Computed values

optB88-vdW//rev-vdW-DF2 run on atomic H adsorbed on Ni-terminated δ-Ni2Si(100) (axes b < a < c) precovered with 13.4 Si per nm², slab area 1.05 × 10⁻¹⁴ cm² per cell (remark: the same calculation in rev-vdW-DF2 missed its lab check on clean surfaces; the surface itself rearranges) finished: formation energy (against H2(g)) = -0.63 eV, change in adsorption energy from the clean surface (positive if weaker) = -0.42 eV
r2SCAN molecular dynamics run on NH2/H co-terminated Si(100)-(2×1), one of each per dimer, NH2 aligned on one side of the row, recoil ejection of H from the surface, single trajectory, H bonded to 1 surface Si atom and 0.89 Å lower than the highest atom, given 3.684 eV of kinetic energy along the outward normal, 1.18 nm² supercell, T = 0 K finished: kinetic energy of the H along the normal (at 2.14 fs) = 2.63 eV, kinetic energy of the H along the normal (at 4.89 fs) = 1.28 eV, kinetic energy of the H along the normal (at 8.94 fs) = 0.58 eV, kinetic energy of the H along the normal (at 14.64 fs) = 0.29 eV
G0W0@ωB97X-D3(BJ)//ωB97X-D3(BJ) run on gaseous BCl(NMe2)2, name: chlorobis(dimethylamino)borane finished: binding energy of occupied level 13 (counted from the highest, with levels of like energy grouped) = 15.9 eV, binding energy of occupied level 14 (counted from the highest, with levels of like energy grouped) = 16.6 eV, binding energy of occupied level 15 (counted from the highest, with levels of like energy grouped) = 17.4 eV
optB88-vdW//rev-vdW-DF2 run on SiH3 adsorbed on Si-terminated IrSi(011) (axes b < a < c) precovered with 8.9 CH3 per nm², slab area 1.57 × 10⁻¹⁴ cm² per cell (remark: the same calculation in rev-vdW-DF2 missed its lab check on clean surfaces; the layer has a lower arrangement that the search missed) finished: formation energy (against SiH4(g) and H2(g)) = -0.59 eV
r2SCAN-D4//ωB97X-D3(BJ) run on gaseous Ta(O)Me, name: methyloxotantalum (remark: not checked against measurements; lacks much of the ion's spin-orbit lowering) finished: adiabatic electron affinity = 1.15 eV
RPBE run on Cu3Al (space group Pmmn), defect pair of interstitial oxygen and a copper vacancy (O_i–V_Cu), vacant Cu 4e position, a axis shorter than b (remark: not checked against measurements; a lower pair with a displaced host atom isn't counted) finished: formation energy relative to that of O's most stable site (extreme Cu-rich limit, where a native defect costs no energy) = 0.08 eV, formation energy relative to that of O's most stable site (extreme Al-rich limit, where a native defect costs no energy) = 0.06 eV, formation energy relative to that of O's most stable site (chemical potentials midway between their two extremes) = 0.06 eV
LAK on r2SCAN geometries run on amorphous In-Ga-Zn oxide (In:Ga:Zn = 1:4:1), Ga atom (bonded to 5 O; 3.49 Å from the defect) at an O vacancy holding two H (charge +2; as one H on metal and a hydroxyl; the missing O was bonded to 3 Ga and 1 Zn; nearest metals Ga at 1.8 Å, Ga at 2.0 Å, Ga at 2.4 Å, Zn at 2.7 Å and Ga at 3.5 Å) (remark: such values missed their lab check; a learned potential made the glass) finished: quadrupole coupling C_Q of ⁷¹Ga = 16.0 MHz
rev-vdW-DF2 run on reaction Al(N(CH3)2)2(acac)* → Al(N(CH3)2)(acac)* + N(CH3)2* on Al/Cu-terminated η2-CuAl(001) (axes b < c < a), acac: acetylacetonate (remark: this method puts whole depositions too far uphill) finished: reaction energy (each species adsorbed separately) = -0.15 eV
r²SCAN run on amorphous 1:3:2 indium-gallium-zinc oxide, O atom (bonded to 2 In, 1 Ga and 1 Zn; 3.42 Å from the defect) at interstitial H (charge -1; as a hydroxyl; nearest metals Ga at 2.3 Å, Zn at 2.4 Å, Zn at 2.7 Å, In at 2.8 Å and Ga at 2.8 Å) (remark: not checked against measurements; a learned potential made the glass; metals trap two of the electrons, and in HSE06 such forms are almost never as stable as charge +1; includes a lasting rearrangement of the glass; without the cell's charged background, about 0.2 eV higher per unit of positive charge; with the core hole its sign may differ) finished: initial-state O 1s binding-energy shift (relative to its element's mean in the defect-free film) = 0.25 eV, initial-state O 1s binding-energy shift (relative to the same atom without the defect) = 0.44 eV
r2SCAN + Landauer transport run on Al at the Σ3 (112)[1-10] CTB in BCC W, substitutional solute on the W site, 1.36 atoms nm⁻² (remark: this method missed its lab check on pure metals' clean boundaries; the functionals differ widely on the added resistance; may not be converged) finished: specific resistance added to the clean boundary's = 0.186 fΩ m², specific resistance = 1.18 fΩ m², mean electron reflection probability = 49.8 %, Landauer conductance per area = 0.4212 ×10¹⁵ S/m²
DD-PBE0 on HSE06 geometries run on α-Al2O3, defect pair of a gallium substitutional on aluminum and interstitial copper (Ga_Al–Cu_i), charge 0, spin 1/2, about C3 symmetry, nucleus: Al with 6 O at 1.87 to 1.95 Å and 1 Cu at 2.28 Å, 4.37 Å from the atom with the most spin (remark: this charge is never the stable one) finished: quadrupole coupling eQVzz/h of ²⁷Al = -2.79 MHz, net spin on the atom (in its Voronoi cell) = 0.002 electrons
HSE06 on r2SCAN+rVV10 geometries run on Ca-substituted m-phase ZrO2 (P21/c) with a Ca cation fraction of 6.25% and a compensating O-vacancy fraction of 3.12%, Zr30Ca2O62 SQS supercell, one configuration, matched to the polar phase's (001) plane at 0% biaxial strain, own lowest-energy orientation (remark: not checked against measurements; the polar phase is strongly distorted) finished: highest filled level relative to the polar Pca21 film's (aligned at the anions) = -0.09 eV, lowest empty level relative to the polar Pca21 film's (aligned at the anions) = -0.45 eV